Calculated properties

crystal	space group	case	measured	method	remark	result
C5H3ClN2O2	P1, triclinic	at 8 GPa	-	MACE-MPA-0+D3(BJ) (machine-learned potential)	-	lowest optical phonon at the zone centre (negative if imaginary) 94.50 cm⁻¹
Ga4AlAs5	I-4, tetragonal	+1.5% biaxial strain in the (001) plane, other dimensions held	-	PBEsol	-	lowest optical phonon at the zone centre (negative if imaginary) 86.26 cm⁻¹
BiNiO3 (bismuth nickelate)	Imma, orthorhombic	-	-	SevenNet-l3i5 (machine-learned potential)	doubtful: it relaxed to a cell whose proportions differ from the given one's by over 8%	lowest optical phonon at the zone centre (negative if imaginary) -129.3 cm⁻¹
NiGa2	P4/mmm, tetragonal	-	-	PBEsol	-	lowest optical phonon at the zone centre (negative if imaginary) 110.6 cm⁻¹
Ba2TiSnO6	Fm-3m, cubic	-	-	PBEsol	-	lowest optical phonon at the zone centre (negative if imaginary) 120.4 cm⁻¹; mean electronic relative permittivity 5.313; long-wavelength refractive index (mean over directions) 2.305; birefringence (extraordinary less ordinary index) 0.000
Au3NiSn3	R-3, rhombohedral	-	-	PET-OMat-S (machine-learned potential)	-	lowest optical phonon at the zone centre (negative if imaginary) 22.08 cm⁻¹
Mg4HfAg5	P4/mmm, tetragonal	-	-	PET-OMat-S (machine-learned potential)	-	lowest optical phonon at the zone centre (negative if imaginary) 43.85 cm⁻¹
LiBiO2	P21/m, monoclinic	-	-	MACE-MPA-0+D3(BJ) (machine-learned potential)	-	lowest optical phonon at the zone centre (negative if imaginary) 60.81 cm⁻¹
Pb3Mg2S5	C2/m, monoclinic	-	-	SevenNet-l3i5 (machine-learned potential)	-	lowest optical phonon at the zone centre (negative if imaginary) -112.4 cm⁻¹
Sr3TiSiO7	I4mm, tetragonal	-	-	MACE-MPA-0+D3(BJ) (machine-learned potential)	-	lowest optical phonon at the zone centre (negative if imaginary) -119.8 cm⁻¹
Nb2CrMo	P4/mmm, tetragonal	-	-	PBEsol	-	lowest optical phonon at the zone centre (negative if imaginary) 182.4 cm⁻¹
CaMgIn2Al	I-4m2, tetragonal	-	-	MACE-MPA-0 (machine-learned potential)	-	lowest optical phonon at the zone centre (negative if imaginary) 54.40 cm⁻¹
ZrSiO4 (zirconium silicate)	Pmmm, orthorhombic	on the lattice of GeSiO4	unstrained ZrSiO4 (zircon, I41/amd): electronic permittivity = 3.84 (at optical frequencies, approximate), refractive index = 1.95 (at 589 nm)	PBEsol	-	lowest optical phonon at the zone centre (negative if imaginary) -363.9 cm⁻¹; mean electronic relative permittivity 4.562; long-wavelength refractive index (mean over directions) 2.136
RbTe	Pbam, orthorhombic	+2.4% uniaxial strain along [100], other dimensions held	-	PBEsol	-	lowest optical phonon at the zone centre (negative if imaginary) 18.50 cm⁻¹
Cd3In	Pm-3m, cubic	-	-	r²SCAN	-	lowest optical phonon at the zone centre (negative if imaginary) 56.38 cm⁻¹
C15 ZrMo2	Fd-3m, cubic	-	-	PBEsol	-	lowest optical phonon at the zone centre (negative if imaginary) 170.4 cm⁻¹
Ta5Mo2	R-3m, rhombohedral	-	-	PET-OMat-S (machine-learned potential)	-	lowest optical phonon at the zone centre (negative if imaginary) 106.2 cm⁻¹
Al4W2Mo3	P-3m1, trigonal	-	-	PET-OMAD-S (machine-learned potential)	-	lowest optical phonon at the zone centre (negative if imaginary) -44.05 cm⁻¹
La2Cd2Ge	Cmcm, orthorhombic	-	-	MACE-MPA-0 (machine-learned potential)	-	lowest optical phonon at the zone centre (negative if imaginary) 20.42 cm⁻¹
LiBaSrO6At	F-43m, cubic	-	-	PET-MAD-S 1.6 (machine-learned potential)	-	lowest optical phonon at the zone centre (negative if imaginary) 64.78 cm⁻¹
Zr2WAu	P4/mmm	-	-	MACE-MPA-0 (machine-learned potential)	-	lowest optical phonon at the zone centre (negative if imaginary) 81.77 cm⁻¹
Be4RuGe	F-43m, cubic	-	-	MACE-MPA-0 (machine-learned potential)	-	lowest optical phonon at the zone centre (negative if imaginary) 196.2 cm⁻¹
Cs2UO2Cl4 (cesium uranyl chloride)	C2/m, monoclinic	+0.75% biaxial strain in the (001) plane	unstrained Cs2UO2Cl4 (C2/m): refractive index = 1.674 (at 589 nm, middle principal value)	r²SCAN	-	lowest optical phonon at the zone centre (negative if imaginary) 36.11 cm⁻¹; mean electronic relative permittivity 2.747; long-wavelength refractive index (mean over directions) 1.657
Ti2PbN	R-3m, rhombohedral	-	-	HSE06	-	lowest optical phonon at the zone centre (negative if imaginary) 80.41 cm⁻¹